Simulation summary

## NbMoSe2Te2 (P-6m2, hexagonal)
PBE+D3(BJ) results
bulk elastic modulus: 55 GPa

## Sn2GeSi (P3m1)
GFN1-xTB (tight binding) results
bulk elastic modulus: 56 GPa

## CuAu-ordered Ga2SbAs (P-4m2, tetragonal)
DFT (PBEsol) results
bulk elastic modulus: 59 GPa

## Ca2CdGe (Fmmm, orthorhombic)
PET-OMAD-S (machine-learned potential) results
bulk elastic modulus: 42 GPa